Computed values

## 4H-SiC, oxygen-boron pair (O_C–B_Si), 4H polytype, charge 0, spin 1/2, on the hexagonal site of C and the quasi-cubic site of Si, about Cs symmetry, nucleus: Si with 4 C at 1.88 to 1.90 Å, 2.64 Å from the atom with the most spin, mean of 2 alike
HSE06 results
remark: the isotropic part lacks core polarization
principal ²⁹Si hyperfine value (smallest in size): -39.2 MHz
principal ²⁹Si hyperfine value (middle in size): -40.0 MHz
principal ²⁹Si hyperfine value (largest in size): -44.7 MHz

## diamond cubic Si [Fd-3m], interstitial Fe, charge 0, spin 1, about Td symmetry, nucleus: Si with 4 Si at 2.35 to 2.38 Å and 1 Fe at 2.74 Å, 2.74 Å from the atom with the most spin, mean of 6 alike
HSE06 results
remark: the isotropic part lacks core polarization
principal ²⁹Si hyperfine value (smallest in size): -3.70 MHz
principal ²⁹Si hyperfine value (middle in size): -7.11 MHz
principal ²⁹Si hyperfine value (largest in size): -7.67 MHz

## beta-Si3N4 [P63/m], Mg on Si's site, charge 0, spin 1, about Cs symmetry, nucleus: Si with 4 N at 1.65 to 1.77 Å, 3.56 Å from the atom with the most spin, mean of 2 alike
HSE06 results
remark: the isotropic part lacks core polarization
principal ²⁹Si hyperfine value (smallest in size): 2.19 MHz
principal ²⁹Si hyperfine value (middle in size): 2.66 MHz
principal ²⁹Si hyperfine value (largest in size): 2.87 MHz

## sinoite (Si2N2O), hydrogen-aluminum pair (H_i–Al_Si), charge +1, spin 1/2, about C1 symmetry, nucleus: Si with 1 O at 1.60 Å and 3 N at 1.70 to 1.77 Å, 1.77 Å from the atom with the most spin
HSE06 results
remark: the isotropic part lacks core polarization
principal ²⁹Si hyperfine value (smallest in size): 23.8 MHz
principal ²⁹Si hyperfine value (middle in size): 24.3 MHz
principal ²⁹Si hyperfine value (largest in size): 24.6 MHz

## low quartz (SiO2), lithium-vacancy pair (Li_i–V_Si), charge -2, spin 1/2, about C1 symmetry, nucleus: Si with 4 O at 1.60 to 1.64 Å, 1.6 Å from the atom with the most spin
HSE06 results
remark: HSE06, which gave the structure, may spread the hole too far; the isotropic part lacks core polarization
principal ²⁹Si hyperfine value (smallest in size): 28.8 MHz
principal ²⁹Si hyperfine value (middle in size): 30.1 MHz
principal ²⁹Si hyperfine value (largest in size): 33.3 MHz